First-principles data

r²SCAN run on Re [P63/mmc], free-standing 1.19 nm thick (10-10) film, 10 atomic layers, both faces Re-terminated and cut 0.80 Å above the next layer, 300 K, current along [1-210], by projection on atomic spheres finished: ballistic conductance projected onto layer 1 from the top, normalized to the total = 13.6 %, ballistic conductance projected onto layer 2 from the top, normalized to the total = 9.9 %, ballistic conductance projected onto layer 3 from the top, normalized to the total = 9.7 %, ballistic conductance projected onto layer 4 from the top, normalized to the total = 8.9 %, ballistic conductance projected onto layer 5 from the top, normalized to the total = 8.1 %
r²SCAN run on PtAl [P213], free-standing 3.1 nm thick (110) film, 54 atomic layers, both faces Al-terminated and cut 0.65 Å above the next Al/Pt layer, 300 K, current along [001], by projection on atomic spheres finished: fraction of the ballistic conductance carried by layer 37 from the top (Al) = 0.2 %, fraction of the ballistic conductance carried by layer 38 from the top (Al/Pt) = 2.0 %, fraction of the ballistic conductance carried by layer 39 from the top (Pt) = 1.8 %, fraction of the ballistic conductance carried by layer 40 from the top (Pt) = 1.9 %, fraction of the ballistic conductance carried by layer 41 from the top (Al/Pt) = 2.3 %, fraction of the ballistic conductance carried by layer 42 from the top (Al) = 0.3 %
r²SCAN run on Cu2Al3 [P-3m1], free-standing 0.61 nm thick (11-20) film, 3 atomic layers, 300 K, current along [0001], by projection on atomic spheres finished: fraction of the ballistic conductance carried by layer 1 from the top (Al/Cu) = 34.6 %, fraction of the ballistic conductance carried by layer 2 from the top (Al/Cu) = 30.7 %
r²SCAN run on TiSi2 [Cmcm], free-standing 1.82 nm thick (110) film, 32 atomic layers, both faces Si-terminated and cut 0.40 Å above the next Si layer, 300 K, current along [001], by projection on atomic spheres finished: fraction of the ballistic conductance carried by layer 1 from the top (Si) = 3.6 %, fraction of the ballistic conductance carried by layer 2 from the top (Si) = 1.9 %, fraction of the ballistic conductance carried by layer 3 from the top (Si) = 2.9 %, fraction of the ballistic conductance carried by layer 4 from the top (Ti) = 10.4 %, fraction of the ballistic conductance carried by layer 5 from the top (Ti) = 8.1 %, fraction of the ballistic conductance carried by layer 6 from the top (Si) = 0.8 %